DFT results

HfIn2 (P4/mmm), neutral C interstitial, 24-atom cell | GGA-PBEsol | density of states within about 0.4 eV of the Fermi energy: 0.584 states/eV per atom
MoAl5 (P6322), Ir substituting for Al (site 2 of 3), 1 in 40 | N12 | density of states within about 0.4 eV of the Fermi energy: 0.296 states/eV per atom